formula & space group & case & functional & remark & result \\
\hline
Mo(110)–amorphous Al$_2$O$_3$–Mo(110) junction with O added at an areal density of 6.2 nm⁻² & - & O atom (bonded to 1 Al at 1.78 Å, 2 Mo at 2.02 to 2.15 Å and 1 La at 2.35 Å; bonded to the added La; 1.4 Å outside the electrode's outer plane) at La on Mo's site (0.6 Å outside the electrode's outer plane) in a stack & PBEsol ΔSCF on r2SCAN geometries & atoms' shifts narrowly missed their lab check; one small model of the interface; the stack has a lower, rebuilt form & O 1s chemical shift relative to the same atom in the absence of the defect -0.10 eV; initial-state term of ΔE$_B$(O 1s) relative to the same atom in the defect-free model -0.35 eV; final-state relaxation contribution to the O 1s BE shift vs. the same atom with no defect 0.25 eV \\
gas-phase dissociative ionization e⁻ + TeH(NHtBu) → Te(NHtBu) + H⁺ + 2 e⁻ & - & - & ωB97M-V//ωB97X-D3(BJ) & not checked against measurements & minimum energy thermochemically required for the reaction at 0 K 15.98 eV \\
the reaction Ru(CO)4* → Ru(CO)3* + CO* on Ru(0001) precovered with 7.9 CO per nm² & - & 1.02 nm² cell & rev-vdW-DF2 & this method missed its lab check on clean surfaces' barriers; a ligand is bound by another atom than usual; only an estimate, as no saddle converged & E$_{TS}$ − E$_{IS}$, with the adsorbed reactant as initial state 0.27 eV \\
4-atom Zn cluster on bare β-Si$_3$N$_4$(0001) & - & lowest-energy non-flat-lying structure & r2SCAN+rVV10 & the surface is metastable, as it has a lower form & shortest Zn-Zn distance in the cluster 2.60 Å; nearest-neighbour distance to surface N 1.91 Å; cluster net charge from Bader analysis 1.50 e; cluster net spin magnetic moment from Hirshfeld analysis 0.0 μ_B; E$_{adh}$, frozen free-cluster reference (positive = bound) 7.09 eV \\
a-InZnO (In:Zn = 2:1) & - & O atom (bonded to 3 In and 1 Zn; 2.95 Å from the defect) at interstitial H (charge +1; as a hydroxyl; nearest metals In at 2.6 Å, Zn at 2.6 Å, In at 2.7 Å, In at 2.7 Å and In at 3.0 Å) & HSE06 on r2SCAN geometries & such values missed their lab check; a learned potential made the glass; includes a lasting rearrangement of the glass & ¹⁷O quadrupolar coupling constant C_Q 2.01 MHz \\
W-doped cubic SrTiO$_3$ (Pm-3m) with 12.5% of the Ti sites substituted (2.1×10²¹ cm⁻³) & - & periodically doped with neutral impurities, r2SCAN cell parameters from before doping, excluding SOC & LAK on r2SCAN geometries & the same calculation in HSE06 missed its lab check & calculated bandgap shift of the undoped host with the same number of added electrons and a uniform compensating background 0.360 eV; optical effective mass of the undoped host with the same number of electrons added in a jellium background 0.888 m_e; intraband plasma frequency of the pure host at equal electron doping with a homogeneous neutralizing background 2.55 eV \\
bare Si0.5Ge0.5(100), with buckled dimers (p(2×2)) & - & Ga atom (in C2H6Ga; bonded to 2 C, and to Ge of the surface) of reacted GaMe3 (split into C2H6Ga (on Ge) and CH3 (on Si)), coverage 0.82 per nm² & PBEsol ΔSCF on r2SCAN+rVV10 geometries & its lab check passed, but had no case like this; one random arrangement of the alloy; its calibration, in a metal, may not carry over; other products may be lower & binding energy E$_b$ of the gallium 2p3/2 level with respect to the vacuum level of the surface without adsorbates (calibrated to one measured line) 1121.86 eV \\
Al(CH3CH(CH2)CH3)3 adsorbed on Al-terminated RuAl(100) precovered with 14.9 Al per nm² & - & surface cell area 1.61 nm² & rev-vdW-DF2 & this method missed its lab check on clean surfaces; an adsorbed state may be short-lived; the layer is metastable; the clean surface was searched harder than the layer; it binds differently on the clean surface & adsorption energy penalty vs. the clean surface (positive = weaker binding) 0.49 eV \\
p(2×2) asymmetric-dimer reconstruction of clean Ge(100) & - & Al atom (bonded to 3 C, and to Ge of the surface) of intact adsorbed AlEt3, adsorbate coverage of 0.78 per nm² & HSE06 ΔSCF on r2SCAN+rVV10 geometries & not checked against measurements; at best metastable, as a reacted form is lower & Al 2p3/2 CLS (reference: Al coordinated to 3 C in a free Et3Al molecule) -2.64 eV \\
4H-SiC & P63mc & B on C's site next to a vacancy of Si, on the hexagonal site of Si and the quasi-cubic site of C, net spin 1 μB at charge 0 and 2 μB at charge -1, in a metastable form at charge 0 & DD-r2SCAN & the same atoms are lower as another defect; may be a broken-symmetry spin state & acceptor ionization energy (0/1-) 1.26 eV; (0/1-) acceptor level below the conduction band 2.24 eV \\
Mo & Im$\bar{3}$m & substitutional Ti-S pair (both on Mo sites), supercell of 108 sites, pair 2.47 Å apart on sites 2.73 Å apart, no host atom adjacent to both & PBEsol on rescaled r2SCAN geometries & the same calculation in r2SCAN missed its lab check on indium's pairs in Cu and Ag & binding energy (positive for attraction) -0.071 eV \\
N_2O≡Si• dangling bond with added F, near the Si$_2$N$_2$O/Si(001) interface & - & z = 3.5 Å into amorphous Si$_2$N$_2$O, with z = 0 at interface 1 & HSE06 & one site in one model; the site was built around H, so may be tight; a lower structure may be missing; not checked against measurements & F binding energy, E$_F$ at the top of the Si valence band, reference interstitial F 3.3 Å into amorphous Si$_2$N$_2$O, positive when bound 4.36 eV; E$_b$,F (positive if bound) w.r.t. interstitial F 3.3 Å into amorphous Si$_2$N$_2$O at mid-gap E$_F$ of Si 3.80 eV; F binding energy (positive if bound) relative to interstitial F 3.3 Å into amorphous Si$_2$N$_2$O, Fermi level at the CBM of Si 3.23 eV \\
monoclinic HfO$_2$ & P2$_1$/c & complex of a La-on-Hf substitution and a Cu interstitial defect, charge +1, spin 1/2, about C1 symmetry, nucleus: O with 1 Cu at 1.91 Å, 2 Hf at 2.06 to 2.17 Å and 1 La at 2.34 Å, 1.91 Å from the atom with the most spin & HSE06 & - & isotropic part of the ¹⁷O hyperfine tensor -39.3 MHz; ¹⁷O dipolar hyperfine coupling T (A∥ = a$_{iso}$ + 2T) -15.7 MHz; ¹⁷O quadrupole coupling constant -4.10 MHz; asymmetry parameter η 0.56; spin-up minus spin-down electron count in the atom's Voronoi cell 0.086 electrons; s-orbital spin population in the atom's PAW sphere 0.005 electrons \\
GaSb & - & Cl-on-Sb substitution, defect charge +2, concentration 1e20 cm⁻³, carrier-phonon scattering not included & r2SCAN + T-matrix and Boltzmann transport & this method missed its lab check on dopants that give free carriers; the defect's scattering is probably a little low; rough, as an atom is too loosely held to be harmonic & thermal conductivity (lattice part, 200 K) 11.4 W m-1 K-1; thermal conductivity (lattice part, 400 K) 7.55 W m-1 K-1; thermal conductivity (lattice part, 600 K) 5.71 W m-1 K-1 \\
monoclinic (P21/c) HfO2 with Y on 6.25% of the cation sites and V on 6.25% of the cation sites & - & stress-free, one quasi-random Hf28Y2V2O64 cell & r2SCAN+rVV10 & not checked against measurements & ⟨ε$_∞$⟩ 4.79 \\
H/Si(110) (H-capped everywhere but the reacting site) & - & band of the Si-H stretch of SiH bonded to three Si (mixed with the antisymmetric Ge-H stretch of GeH3 bonded to Ge; 2 modes per cell) at the reacting site after the step Ge2H6(g) → GeH3* + GeH3* (at two bonded surface atoms (bare Ge and bare Ge)), cell area 1.3 nm² & r2SCAN+rVV10 & the product may have lower forms & intensity-weighted harmonic frequency ΣI_iω_i/ΣI_i 2167 cm⁻¹; anharmonic frequency (Morse estimate) 2088 cm⁻¹; harmonic vibrational frequency upon H-to-D isotopic substitution 1557 cm⁻¹ \\